Simulation summary

| Formula | Symmetry | System | Theory | Result |
|---|---|---|---|---|
| cobalt carbide Co₂C | Pnnm | (100) face, thickness t = 4.3 Å | GGA-PBEsol | average nearest-neighbor distance 1.854 Å; z_max − z_min of the slab's atomic positions 2.944 Å; shortest interatomic distance 1.841 Å |
| monoclinic Ga₂S₃ | Cc | (010) face, thickness t = 12.6 Å | LDA | average nearest-neighbor distance 2.246 Å; z_max − z_min of the slab's atomic positions 12.50 Å; shortest interatomic distance 2.195 Å |
| orthorhombic SiP | Cmc21 | sheet, 1 layer | r2SCAN+D3(BJ) | average nearest-neighbor distance 2.257 Å; height difference Δz between the highest and lowest atoms 4.670 Å; lattice constant a 3.510 Å; lattice parameter b 20.37 Å |
| SrIn2P2 | P63/mmc | (11-20) surface, 4.1 Å film | GGA-PBE | average nearest-neighbor distance 2.599 Å; z_max − z_min of the slab's atomic positions 2.084 Å; shortest interatomic distance 2.509 Å |
| NaCrSe2 | R-3m | (11-20) surface, 7.6 Å film | GGA-PBE | average nearest-neighbor distance 2.575 Å; z_max − z_min of the slab's atomic positions 5.827 Å; shortest interatomic distance 2.420 Å |
| ordered ZnS₀.₅Se₀.₅ | P3m1 | (112̄0) face, thickness t = 5.8 Å | GGA-PBEsol | average nearest-neighbor distance 2.299 Å; z_max − z_min of the slab's atomic positions 4.296 Å; shortest interatomic distance 2.239 Å |
| zirconium tantalum carbide Zr₂TaC₃ | I4/mmm | (001) face, thickness t = 6.9 Å | GGA-PBEsol | average nearest-neighbor distance 2.216 Å; z_max − z_min of the slab's atomic positions 4.481 Å; shortest interatomic distance 2.191 Å |
| simple cubic Ge | Pm-3m | (111) surface, 9.2 Å film | GGA-PBEsol | average nearest-neighbor distance 2.603 Å; z_max − z_min of the slab's atomic positions 7.481 Å; shortest interatomic distance 2.577 Å |
| hexagonal FeSe | P6₃/mmc | (112̄0) face, thickness t = 7.7 Å | GGA-PBE | average nearest-neighbor distance 2.510 Å; z_max − z_min of the slab's atomic positions 8.465 Å; shortest interatomic distance 2.508 Å |
| potassium platinum silicide K₂PtSi₂ | P3̄m1 | (112̄0) face, thickness t = 11.5 Å | r²SCAN | average nearest-neighbor distance 2.625 Å; z_max − z_min of the slab's atomic positions 8.328 Å; shortest interatomic distance 2.124 Å |
| CaGa₂GeTe | P6₃mc | (112̄0) face, thickness t = 8.5 Å | GGA-PBE | average nearest-neighbor distance 2.689 Å; z_max − z_min of the slab's atomic positions 7.189 Å; shortest interatomic distance 2.380 Å |
| HfZrC2 | P4/mmm | (110) surface, 11.6 Å film | GGA-PBEsol | average nearest-neighbor distance 2.278 Å; z_max − z_min of the slab's atomic positions 9.283 Å; shortest interatomic distance 2.211 Å |
| MoSi2-type AlAu₂ | - | (110) face, thickness t = 4.7 Å | LDA | average nearest-neighbor distance 2.713 Å; z_max − z_min of the slab's atomic positions 2.493 Å; shortest interatomic distance 2.713 Å |
| alpha-quartz O₂Si | P3₂21 | (0001) face, thickness t = 5.5 Å | GGA-PBEsol | average nearest-neighbor distance 1.578 Å; z_max − z_min of the slab's atomic positions 4.477 Å; shortest interatomic distance 1.525 Å |
| IrPtSi2 | P21/m | (001) surface, 18.1 Å film | GGA-PBEsol | average nearest-neighbor distance 2.396 Å; z_max − z_min of the slab's atomic positions 16.69 Å; shortest interatomic distance 2.375 Å |
| AlB2 | P6/mmm | (11-20) surface, 12.0 Å film | GGA-PBEsol | average nearest-neighbor distance 1.917 Å; z_max − z_min of the slab's atomic positions 10.97 Å; shortest interatomic distance 1.659 Å |